DFT results

Crystal; Symmetry; Method; Remark; Result
GdTlK2I6; C2, #5; r2SCAN+rVV10; -; elastic constant (C46) -0.3 GPa
AlInSrF6; P312, #149; r2SCAN; elastically unstable; "elastic constant (C11) 61.5 GPa; elastic constant (C12) 66.6 GPa; elastic constant (C13) 19.3 GPa; elastic constant (C33) 22.6 GPa; elastic constant (C44) 7.3 GPa; elastic constant (C15) 2.4 GPa"
Sc3AsSe2; C2/m, #12; r2SCAN; -; "elastic constant (C11) 154 GPa; elastic constant (C12) 46.3 GPa; elastic constant (C13) 59.1 GPa; elastic constant (C22) 154 GPa; elastic constant (C23) 60.1 GPa; elastic constant (C33) 137 GPa"
Ca3Si8P14; P21/c; r2SCAN; -; "elastic constant (C44) 49.5 GPa; elastic constant (C55) 29.8 GPa; elastic constant (C66) 36.4 GPa; elastic constant (C15) -2.0 GPa; elastic constant (C25) -6.1 GPa; elastic constant (C35) -1.7 GPa"
Na5SiAs3; P21/c, #14; r2SCAN; -; "elastic constant (C11) 56.7 GPa; elastic constant (C12) 17.3 GPa; elastic constant (C13) 24.1 GPa; elastic constant (C22) 46.0 GPa; elastic constant (C23) 19.4 GPa; elastic constant (C33) 48.1 GPa"
Zn3Ni2Y4; P2/m, #10; r2SCAN; -; "elastic constant (C44) 35.9 GPa; elastic constant (C55) 28.2 GPa; elastic constant (C66) 28.4 GPa; elastic constant (C15) 4.7 GPa; elastic constant (C25) 0.0 GPa; elastic constant (C35) -6.9 GPa"
Sr2RhIrIn4; Amm2; r2SCAN; -; "elastic constant (C44) 28.3 GPa; elastic constant (C55) 31.8 GPa; elastic constant (C66) 56.5 GPa"
SnCo4Ti3; P4/mmm, #123; r2SCAN; -; "elastic constant (C11) 302 GPa; elastic constant (C12) 83.4 GPa; elastic constant (C13) 115 GPa; elastic constant (C33) 258 GPa; elastic constant (C44) 105 GPa; elastic constant (C66) 83.7 GPa"